Simulation summary

With PBEsol, we obtain for the Nb-Au compound NbAu2 in P6/mmm, #191 an elastic Debye temperature of 280.8 K.
With r2SCAN, we obtain for Y3ScAl4O12 (yttrium scandium aluminum oxide) in Pm, #6 an elastic Debye temperature of 760.8 K.
Calculations on CsScSSe in R3m, #160 with LDA yield an elastic Debye temperature of 291.9 K.
With r2SCAN, we obtain for HfZr2C2 (hafnium zirconium carbide) in Immm, #71 an elastic Debye temperature of 491.6 K.
Calculations on La4Au3Ge (lanthanum gold germanide) in Pmm2, #25 with PBEsol yield an elastic Debye temperature of 157.9 K.
With PET-OMat-S+D3(BJ) (machine-learned potential), we obtain for C6N4 in Pm-3m an elastic Debye temperature of 1736 K.
With PBEsol, we obtain for the Hf-Mn compound Hf2Mn in C2/m, #12 an elastic Debye temperature of 221.7 K.
Calculations on Co2C (cobalt carbide) in Pbcn, #60 with PBEsol yield an elastic Debye temperature of 560.5 K.